Formula	Space group	System	Method	Result
Sr2TiTaO6	P4/mmm	-	WC	density of states within about 0.2 eV of the Fermi level 0.203 states/eV per atom
PtCuOSe	No. 160	under biaxial strain of -1% in the (10-10) plane	AM05	density of states within about 0.2 eV of the Fermi level 0.602 states/eV per atom
ScTaV2Re2	Imm2	-	PBEsol	density of states within about 0.2 eV of the Fermi level 0.457 states/eV per atom
Si3C	No. 160	uniaxial [1-100] strain of -1.5%	GFN1-xTB (tight binding)	density of states within about 0.2 eV of the Fermi level 0.121 states/eV per atom; energy relative to the unstrained cell 1.940 meV/atom; uniaxial stress, positive in tension -2.338 GPa